rev-vdW-DF2 gives the CHCHCHCHCHO/Ru(0001) adsorption system a net Bader charge on the adsorbate of -0.95 e, a work function change on adsorption (one adsorbate per 1.02 nm²) of -0.67 eV and a highest harmonic wavenumber of the adsorbate of 3051 cm-1. r2SCAN+rVV10 predicts that TaCl5 adsorbed on Mo(110), with half a layer of O in threefold hollows (2×1) (coverage 0.89 per nm², intact) (remark: at best metastable, as a reacted form is lower in r2SCAN+rVV10) has a net Bader charge on the adsorbate of -0.11 e and a work function change on adsorption of -0.12 eV.